Calculated properties

low-cristobalite SiO2(101) (single-silanol coverage: 4.9 nm⁻²), band of the O-H stretch of weakly hydrogen-bonded OH bonded to Si (the lower in wavenumber of 2 such; 2 modes per cell) at the reacting site before the step O-H* + SiMe3(NMe2) → O-SiMe3* + HNMe2, A_cell = 1.6 nm² by PBEsol (remark: not checked against measurements) => IR intensity per cell from the dynamic dipole normal to the surface 29 km/mol
a-InGaZnO4 surface at a coverage of 6.9 OH/nm², band of the O-H stretch of hydrogen-bonded OH bonded to Ga and In (one mode per cell) at the reacting site after the step O-H* + O-MoO2Cl* → (O)2MoO2* + HCl (earlier: MoO2Cl2 binds at O-H and loses Cl as HCl), A_cell = 1.2 nm² by r2SCAN+rVV10 (remark: not checked against measurements; one small patch, and a learned potential made the glass; the product may have lower forms) => IR intensity per cell from the dynamic dipole normal to the surface 39 km/mol
Si(100)-(2×1), with one Cl on each dimer atom, band of the Si-Cl stretch of Cl bonded to Si (the higher in wavenumber of 2 such; one mode per cell), 1.2 nm² cell by rev-vdW-DF2 (remark: not checked against measurements) => IR intensity per cell from the dynamic dipole normal to the surface 92 km/mol
clean Ru(0001), band of the antisymmetric deformation of CH3 bonded to N (the higher in wavenumber of 2 such; one mode per cell) at the reacting site after the step NMe2* → MeN=CH2* + H* (earlier: NMe2 is adsorbed alone), A_cell = 1.0 nm² by rev-vdW-DF2 (remark: not checked against measurements; the product may have lower forms) => IR intensity per cell from the dynamic dipole normal to the surface 3.1 km/mol
NH2/NH-terminated β-Si3N4(0001) (6.0 NH2 nm⁻², 6.0 NH nm⁻²), band of the C-C stretch of CH3 bonded to C (mixed with the Si-N stretch of NH bonded to Hf and Si; N-C stretch of CH2 bonded to C and N; the lower in wavenumber of 2 such; one mode per cell) at the reacting site before the step N-Hf(NH2)(NEtMe)2* + NH3 → N-Hf(NH2)2(NEtMe)* + HNEtMe (earlier: Hf(NEtMe)4 binds at N-H and loses NEtMe as HNEtMe, then NH3 replaces the grafted group's NEtMe with NH2, releasing HNEtMe), A_cell = 1.5 nm² by rev-vdW-DF2 (remark: not checked against measurements) => IR intensity per cell from the dynamic dipole normal to the surface 82 km/mol
hydroxylated α-Al2O3(0001) with a bridging OH density of 15.3 nm⁻², band of the bend of CH bonded to two C (mixed with the C-C stretch of CH bonded to two C; the 4th highest in wavenumber of 9 such; one mode per cell) at the reacting site after the step O-H* + SiPh(OMe)3 → O-SiPh(OMe)2* + MeOH, A_cell = 1.4 nm² by PBEsol (remark: not checked against measurements; the product may have lower forms; rough, from few k-points) => per-cell infrared absorption intensity summed over x and y in the surface plane 1.6 km/mol